Computed values

r²SCAN run on Fe6Co5Ni, (10-10) film, about 10 Å thick ({211} on the underlying cubic axes), with Pt for the outermost Fe finished: workfunction = 4.9 eV
r2SCAN+rVV10 run on (110) Ag2 Rh1 Sr4 surface in C2/m, film 13.2 angstroms in thickness finished: workfunction = 2.7 eV
GGA-PBEsol run on (101) Fe1 Ti2 surface in I4/mmm, film 8.4 angstroms in thickness finished: workfunction = 3.3 eV
r²SCAN run on (101) Cl2 Co2 O4 Sr3 surface in I4/mmm, film 11.4 angstroms in thickness finished: workfunction = 3.9 eV
r²SCAN run on (001) Bi1 La2 Te1 surface in I41/amd, film 9.7 angstroms in thickness (remark: doubtful) finished: workfunction = 3.0 eV
r²SCAN run on (110) Mo1 W5 surface in C2/m, film 6.0 angstroms in thickness finished: workfunction = 4.2 eV
TM run on (10-10) Au2 Pt1 surface in P-3m1, film 12.2 angstroms in thickness finished: workfunction = 5.2 eV
GGA-PBEsol run on Ag2 Al1 Cu3, (001)-oriented film, approximately 13 Å thick, indexed in the unit cell of the ordered structure finished: workfunction = 4.8 eV
optPBE-vdW run on (100) Co2 Rh1 surface in P4/nmm, film 6.5 angstroms in thickness finished: workfunction = 4.7 eV
optB88-vdW run on (10-10) Ca1 Mg6 Y2 surface in P6/mmm, film 15.6 angstroms in thickness finished: workfunction = 3.8 eV
GGA-PBEsol run on Ti3MnPd4 in P4/mmm, (110) surface, 6.5 Å film finished: workfunction = 4.5 eV
r²SCAN run on Ag1 La2 Si1, (010)-oriented film, approximately 9 Å thick, indexed in the unit cell of the ordered structure finished: workfunction = 2.8 eV